Computed values

At the rev-vdW-DF2 level, CH₂CCHCH adsorbed on the Rh(111) surface (remark: this method missed its lab check) shows a ΔE_form (ref. CH₄(g) and H₂(g)) of 3.36 eV.
At the r2SCAN+rVV10//rev-vdW-DF2 level, MoF₂(ads) on C-precovered Mo(110) with an C areal density of 10.7 × 10^14 cm⁻² (surface cell area 1.12 nm²) (remark: the same calculation in rev-vdW-DF2 missed its lab check on clean surfaces; the surface itself rearranges; the layer rearranges into a higher form than its reference, and a lower one may exist; the layer has a lower arrangement that the search missed; may include a further rebuilding of the surface) shows a formation energy relative to Mo(s), HF(g) and H₂(g) of -4.35 eV and a shift in adsorption energy vs. the clean surface (positive if weaker) of -2.22 eV.
At the HSE06 level, a Ga vacancy near the interface of Al2O3 on GaN(0001) (6.1 Å into the GaN from interface 1, the Ga face, (0001), of GaN against Al2O3, at a site bonded to 4 N, Fermi level at the VBM of GaN, against α-Ga) (remark: one site in one model; a hybrid's energy for a metal is a doubtful reference; not checked against measurements) shows a defect formation energy E_f for q = 0 of 7.87 eV, a defect formation energy E_f for q = -1 of 9.28 eV, a defect formation energy E_f for q = -2 of 11.12 eV and a defect formation energy E_f for q = -3 of 13.35 eV.
According to RPBE//rev-vdW-DF2, CH3CC adsorbed on Si-terminated NbSi2(10-12) (remark: the same calculation in rev-vdW-DF2 missed its lab check) has a ΔE_form (ref. CH₄(g) and H₂(g)) of 3.56 eV.